Simulation summary

La$_{4}$Al$_{3}$O$_{10}$ (I4/mmm, No. 139) by DFT (r2SCAN) → elongation of the equilibrium morphology 1, Wulff shape flatness 1.32, average surface energy γ$_{avg}$ of the Wulff particle 1.22 J/m^2, formation energy ΔE$_{f}$ for a 5 nm crystallite -3.406 eV/atom, sphericity of the equilibrium crystal shape 0.92, {001} Wulff area fraction 29 %